First-principles data

## methylated amorphous SiO2 (a model of SiOCH), with 2.8 Si-CH3 and 1.4 OH per nm², bis(ethylcyclopentadienyl)ruthenium adsorbed on a full inhibitor layer of (dimethylamino)dimethyl(3,3,3-trifluoropropyl)silane (bound by SiMe2(C2H4CF3)(NMe2) + H* → SiC5H10F3* + C2H7N; 0.7 per nm²), 1.45 nm² cell, gas at 10 Pa
transition-state theory on optB88-vdW//r²SCAN+rVV10 results
remark: not checked against measurements; one patch of a glass that a learned potential made; the slab may have a lower form; with estimated vibrations
log10 of the equilibrium fractional coverage of the molecular (non-dissociated) precursor state at 250 °C, ignoring its reactions: -5.5

## NiSi2 (Fm-3m)
r²SCAN + Boltzmann transport results
remark: this method missed its lab check
λ_mfp at 295 K, from ρλ/ρe-ph: 12.1 nm
current-weighted electron mean free path at 295 K: 14.3 nm

## single Pt atom on free-standing ML h-BN with an N-rich 5-7 tilt grain boundary (N-N bonds, misorientation 21.8°)
HSE06+rVV10 on r²SCAN+rVV10 geometries results
remark: not checked against measurements
Eb(top→bottom) through the sheet, referenced to the landing site: 2.33 eV
permeation barrier through the sheet from the lower side, relative to the adsorption site where the atom lands: 2.33 eV

## adsorbate-free β-Si3N4(10-10), Al atom (in CH3Al; bonded to C, and to 3 N of the surface) of reacted AlMe2Cl (split into CH3Al (on N), CH3 (on Si) and Cl (on Si)), θ = 0.76 nm⁻²
PBEsol ΔSCF on r²SCAN+rVV10 geometries results
remark: not checked against measurements; other products may be lower
Al 2p3/2 binding energy shift relative to Al bonded to 2 C and Cl in gas-phase AlMe2Cl: -0.89 eV

## gaseous IrF6, name: iridium hexafluoride
ωB97M-V without VV10//ωB97X-D3(BJ) results
μ_tot: 0.00 D

## gas-phase dissociative electron attachment e⁻ + SnMe2(OH) → SnMe2⁻ + OH
r²SCAN-D4//ωB97X-D3(BJ) results
remark: not checked against measurements
Eth (thermochemical, 0 K): 2.04 eV

## RhSi (Pnma), B trapped at a vacancy of Rh, B next to 3 Si and 2 Rh, including the vacancy's formation, B taken from α-rhombohedral B, removed Rh referred to the pure element
PBEsol on rescaled r²SCAN geometries results
remark: not checked against measurements
solution energy without ZPE correction: 3.73 eV

## pristine α-Al2O3(0001), F atom (bonded to Al of the surface) of reacted HF (split into F (on Al) and H (on O)), θ = 0.73 nm⁻²
r²SCAN on r²SCAN+rVV10 geometries results
remark: other products may be lower
atoms-in-molecules (AIM) charge on F in the ground state: -0.86 e
Bader atomic charge q(F) in the core-hole final state, hole charge counted: 0.02 e
gain in QTAIM electron population of the adsorbate due to the core hole (exaggerates the charge transfer): 0.12

## InGaZnO4 (amorphous, 6.9 surface OH per nm²), F atom (bonded to W, and to In of the surface; one of 2 alike) of intact adsorbed WF6, θ = 0.86 nm⁻²
r²SCAN ΔSCF on r²SCAN+rVV10 geometries results
remark: not checked against measurements; one small patch, and a learned potential made the glass; the surface is metastable, as it has a lower form; a bond of the surface opens
F 1s binding energy shift relative to F bonded to W in gas-phase WF6: -3.60 eV
initial-state component of the F 1s binding energy shift with respect to F bound to W in gaseous WF6: -2.36 eV
screening term in ΔEB(F 1s) relative to W-bound F in WF6(g): -1.24 eV

## wurtzite Ga0.75Sc0.25N doped with 8.33% La on the cation sites, cell and ions relaxed to zero stress, one Ga32Sc12La4N48 SQS cell, single ferroelectric domain
r2SCAN meta-GGA results
remark: the same calculation in r2SCAN+rVV10 missed its lab check
piezoelectric charge constant d33: 12.6 pm/V
piezoelectric charge constant d31: -4.9 pm/V
piezoelectric charge constant d15: -5.4 pm/V
effective piezoelectric coefficient d33,f of a clamped film along c: 7.84 pm/V

## reaction RuCl4* + AlH3* → AlH3Cl* + RuCl3* on the Al-terminated RuAl(100) surface
harmonic transition-state theory on r²SCAN+rVV10//rev-vdW-DF2 results
remark: the same calculation in rev-vdW-DF2 missed its lab check on barriers
log10 of the forward rate constant in s⁻¹ at 200 °C, per site at unit coverages: 5.8
log10 of the forward rate constant in s⁻¹ at 300 °C, per site at unit coverages: 7.0
log10 of the forward rate constant in s⁻¹ at 400 °C, per site at unit coverages: 7.9

## organosilicate glass (SiCOH) with 25% of its bridges as Si-CH2-Si (Si32C16O48H32 model), one H2O molecule, saddle point at the diffusion bottleneck in one simulation cell, ring of 8 Si + 2 C + 6 O, center 1.51 Å from the nearest unperturbed host atom, closest contact d(H–O) = 1.78 Å
r²SCAN+rVV10 results
remark: the glass is a bond-switching model
largest harmonic wavenumber of the guest species with the host immobilized: 3830 1/cm
2nd highest harmonic normal-mode frequency of the gas species with the glass network fixed: 3670 1/cm
3rd highest harmonic frequency of the guest (host atoms fixed): 1620 1/cm
4th highest harmonic eigenfrequency of the guest with the glass immobilised: 560 1/cm
5th highest harmonic eigenfrequency of the guest with the glass immobilised: 360 1/cm
6th highest harmonic eigenfrequency of the guest with the glass immobilised: 260 1/cm

## CH3CH2C(ads) → CH3CHC(ads) + H(ads) on the Ru(10-15) surface
harmonic transition-state theory on optB88-vdW//rev-vdW-DF2 results
remark: the same calculation in rev-vdW-DF2 missed its lab check on barriers
log10(kf/s⁻¹) at 200 °C: 9.1
log10(kf/s⁻¹) at 300 °C: 9.7
log10(kf/s⁻¹) at 400 °C: 10.1
log10 of the backward rate constant in site⁻¹ s⁻¹ at 300 °C and unit coverages: 5.9

## Si(100)-(2×1), with one OH and one H on each dimer, and every OH on the same side of the row, band of the Si-O stretch of O bonded to Mo and Si (mixed with the Mo-O stretch of O bonded to Mo and Si; bend of OH bonded to Si; one mode per cell) at the reacting site after the step O-H* + MoO2Cl2 → O-MoO2Cl* + HCl, 1.2 nm² cell
rev-vdW-DF2 results
remark: not checked against measurements; the product may have lower forms
absolute IR intensity A per cell (E-field perpendicular to the surface): 19 km/mol

## Ni2Si (Pnma)
rev-vdW-DF2 results
heat of formation at 298 K from harmonic phonons: -0.531 eV per atom

## trivalent silicon center (three Si-Si back bonds) plus added chlorine near the (001) Si/Al2O3 boundary, distance from interface 1 0.9 Å, within Si, upper (001) face adjoining Al2O3
HSE06 hybrid DFT results
remark: one site in one model; shallow levels aren't counted; a lower structure may be missing; the passivant also bonds to other atoms
stable charge state throughout the Si band gap: 0.00 e

## normal Si-O bond near the interface of a-ZrO2 on a-SiO2, 1.4 Å into the amorphous SiO2 from interface 1, total charge 0, reaction: Si-O + H2 → Si-H + H-O
HISS results
remark: one path at one site in one model; the products have a lower arrangement; not checked against measurements
relative energy of the final state (zero: separated neutral site and H2 gas molecule): 3.08 eV

## the reaction IrF5* → IrF4* + F* on Si-terminated IrSi(011) (axes b < a < c)
rev-vdW-DF2 results
Ir–F distance in the transition state, breaking bond: 2.60 angstrom
imaginary frequency of the transition state (magnitude, rigid slab): 124 1/cm
q_Bader(ads) at the TS: -1.91 e
change in forward activation energy on including zero-point energy: -0.02 eV

## one Sc atom on free-standing pristine monolayer 1H-MoTe2
rev-vdW-DF2 on r²SCAN+rVV10 geometries results
remark: not checked against measurements; assumes that the spin changes freely
out-of-plane migration barrier through the layer, starting at the deepest site: 2.42 eV

## amorphous 5:1:6 indium-gallium-zinc oxide, Zn atom (bonded to 4 O; 2.50 Å from the defect) at interstitial H (charge -1; as a hydroxyl; nearest metals Zn at 2.3 Å, Zn at 2.3 Å, Zn at 2.5 Å, In at 2.6 Å and Ga at 2.7 Å)
LAK on r²SCAN geometries results
remark: such values missed their lab check; a learned potential made the glass; it may ionize in a larger cell; metals trap two of the electrons, and in HSE06 such forms are almost never as stable as charge +1; includes a lasting rearrangement of the glass
⁶⁷Zn NMR quadrupolar coupling parameter C_Q: -22.0 MHz

## AlMe2Cl adsorbed on fluorinated bixbyite Y2O3(111), with 3.1 bridging F per nm², not dissociated, surface concentration 0.52E14 cm-2
r²SCAN+rVV10 results
remark: not checked against measurements
binding energy relative to ½ (Me2AlCl)2 in the gas phase (negative = more stable than the free molecule): -2.31 eV

## aqueous conversion of [In(CHN4)(H2O)5]²⁺ (octahedral, singlet, ligand bound by 1 ring N) to [In(CH2N4)(OH)(H2O)4]²⁺ (octahedral, singlet, ligand bound by 1 ring N, protonated at ring N), balanced by liquid water; ligand, in any protonation state: tetrazolate
r²SCAN-D4/SMD//B3LYP-D4 with no outer waters results
remark: not checked against measurements
standard ΔG at 25 °C: 5.8 kJ/mol

## CHC(O)O(ads) → CC(O)O(ads) + H(ads) on the Mo(321) surface
harmonic transition-state theory on rev-vdW-DF2 results
remark: this method missed its lab check on barriers
log10(kf/s⁻¹) at 200 °C: 9.8
log10(kf/s⁻¹) at 300 °C: 10.5
log10(kf/s⁻¹) at 400 °C: 10.9
log10 of the backward rate constant in site⁻¹ s⁻¹ at 300 °C and unit coverages: 4.6

## bare TiN(100) following hydrogen adsorption, 22.4 × 10¹⁴ cm⁻² H added, lateral cell area of 0.71 nm²
r²SCAN+rVV10 results
remark: a rebuilt layer, which a real surface needn't reach
mean net Bader charge before modification, lifted surface N atoms bonded to 3 added H atoms: -1.78 e
final mean Bader charge on lifted surface N with 3 bonds to added H: -1.19 e
average length of the intact N–Ti back bonds before surface modification (lifted surface N bonded to 3 added H): 2.117 angstrom
mean bond length after surface treatment for the retained back bonds to titanium of a lifted surface nitrogen atom binding 3 added H: 2.239 angstrom

## InGaZnO4 (R3m) with [Ti_Ga] = 7.7×10²⁰ cm⁻³ (6.25% of all Ga sites), crystalline, separate Ga and Zn layers, periodic dopants (q = 0), undoped r2SCAN cell, w/o SOC
TASK on r²SCAN geometries results
remark: the same calculation in HSE06 missed its lab check; dopant states pin the Fermi level, so the carrier count is an estimate
theoretical change in the gap between the host-like VBM and CBM on doping: 0.050 eV

## h-BN-like AlN constrained to flat layers with 25% cation-site Sc forming continuous columns along [0001], Al36Sc12N48 supercell, zero stress
r²SCAN+rVV10 results
remark: not checked against measurements
total energy difference with respect to the wurtzite phase: 137.1 meV per formula unit

## Si2 adspecies on the Al termination of CuAl2(001) (theta phase)
optB88-vdW//rev-vdW-DF2 results
remark: the same calculation in rev-vdW-DF2 missed its lab check; some starts fell apart, so it may be short-lived
ΔE_form (ref. SiH4(g) and H2(g)): -0.07 eV

## gas-phase ion-pair process e⁻ + Mo(CO)(NO) → Mo(CO)⁺ + NO⁻ + e⁻
CCSD(T)//ωB97X-D3(BJ) results
remark: not checked against measurements; some of this molecule's thresholds have a large triples correction; a ground state's spin is unsure; spin-contaminated
Eth (thermochemical, 0 K): 9.33 eV

## amorphous Ta2O5 with 4.7 OH per nm², reaction O-H* + MoO2Br2 → O-MoOBr2(OH)*, 1.27 nm² cell
r²SCAN+rVV10 results
remark: not checked against measurements; one patch of a glass that a learned potential made; other bonds change too; the slab has a lower form
reaction energy from the separated reactants to the adsorbed products, with the surface annealed: -1.58 eV

## dissociative ionization of gaseous NiCl(NH2) by electron impact to give NiCl + NH2⁺ + 2 e⁻
PBE0-D3(BJ)//ωB97X-D3(BJ) results
remark: not checked against measurements
Eth (thermochemical, 0 K): 14.27 eV

## wurtzite ZnO doped with 50% Mg on the cation sites, (0001) film, εxx = εyy = +2%, single SQS cell (Zn24Mg24O48), single ferroelectric domain
DFT-LDA results
remark: not checked against measurements
stiffness tensor element c11: 204 GPa
stiffness tensor element c12: 116 GPa
stiffness tensor element c13: 110 GPa
stiffness tensor element c33: 129 GPa
stiffness tensor element c44: 52 GPa

## N_O in a-In2O3, at an O site with original In–O bond lengths of 2.04, 2.05 and 2.10 Å
DD-PBE0 results
remark: a learned potential made the glass; not checked against measurements, and a related check on crystals missed; one site in one model; may include the glass's own relaxation
E_CBM - E(-/+): 0.35 eV
E(-/+) - E_VBM: 2.40 eV